Crystal  Space group  Theory  Remark  Net magnetic moment [μB/atom]  experiment
GaSBr7  Pc  r²SCAN  -  0.00  -
TaFe2B2  Pmc21  r²SCAN  -  0.00  -
K2Ca2Si2O7  C2/m  r²SCAN+rVV10  -  0.00  -
Y8Ti4Sn3GeO28  P2/m  r²SCANh  -  0.00  -
ZnAlAsSe  Pmn21  HSE  -  0.00  -
Y6CoTe2  Amm2  r²SCAN  -  0.00  -
CsLaZnTe3  Cmcm  HSEsol  -  0.00  -
Lu5Se2S5  C2/m  r²SCAN  -  0.00  -
ScTa3O9  C2/c  r²SCAN+rVV10  -  0.00  -
ferberite (FeWO4)  P2/c  r²SCAN+U  -  0.00  -
Ag24RuP23S24  Cm  r²SCAN  the magnetic order is undecided  0.01  -
perovskite LaInO3  -  HSE  -  0.00  -
NiCd4In7Sn4As16  I-4  r²SCAN+rVV10  -  0.00  -
Ca7PbMo8O32  I-4  r²SCAN  -  0.00  -
TiBe4  I4/mmm  r²SCAN  -  0.00  -
Lu2WO6  P2/c  r²SCAN+rVV10  -  0.00  -
SrRhSn4  Cmcm  r²SCAN+rVV10  -  0.00  -
Ca4PdCu3  Pmm2  LDA  -  0.00  -
wurtzite MgSe  P63mc  HSE  -  0.00  -
HfZr5C5  Cm  r²SCAN  -  0.00  -
Ir3Te8  R-3  GGA-PBEsol  -  0.00  -
BaAg2SiTe4  I222  r²SCAN+rVV10  -  0.00  -
V2RuGe  Ama2  r²SCAN  the magnetic order is undecided  0.00  -
Ga7AlAs8  F-43m  r²SCAN  -  0.00  -
Ca4Bi6O13  Amm2  r²SCAN  -  0.00  -
BiIn3Se2  I4/mmm  r²SCAN+rVV10  -  0.00  -
Ag2SiTe2Se  Cmc21  r²SCAN  -  0.00  -
L10 FePd  P4/mmm  r²SCAN  -  1.75  FePd (disordered fcc, Fm-3m): saturation moment per atom 1.5 μB (298 K, atomically disordered)
SrBi2Te4  R-3m  r²SCAN+rVV10  -  0.00  -
Zn2Ta2VO8  C2/c  r²SCAN+rVV10  -  0.00  -
KDyTe2  R-3m  optB86b-vdW  4f moments left out  0.00  -
NiGa2Se4  P-3m1  r²SCAN  -  0.00  -